DFT results

B20 CrSi by revTPSS → heat of formation -0.4 eV/atom [measured: formation enthalpy -53.3 kJ/mol (298 K, Knudsen effusion mass spectrometry)]